Simulation summary

According to LDA, the (100) surface of B11 TiAg (P4/nmm) (8.6 Å film) has a WF of 4.0 eV. According to LDA, the (010) surface of ordered PtGe0.5Si0.5 (P2_1/m, No. 11) (7.3 Å film) has a WF of 5.0 eV.